Calculated properties

Calculations on a CuInP2S6-type monolayer of CuBiP2S6 at the transition state of uniform polarization reversal (the polar form is taken with its dipole pointing up, doped by two symmetric gates, carriers at 300 K, atoms held fixed) with LDA (remark: not checked against measurements) yield an electronic free energy relative to its polar form with 10×10¹³ holes per cm² of 62.10 meV per 10-atom cell, an electronic free energy relative to its polar form with 3×10¹³ holes per cm² of 123.96 meV per 10-atom cell, an electronic free energy relative to its polar form with 1×10¹³ holes per cm² of 149.02 meV per 10-atom cell, an electronic free energy relative to its polar form with no carriers of 163.00 meV per 10-atom cell, an electronic free energy relative to its polar form with 1×10¹³ electrons per cm² of 156.02 meV per 10-atom cell and an electronic free energy relative to its polar form with 3×10¹³ electrons per cm² of 142.60 meV per 10-atom cell.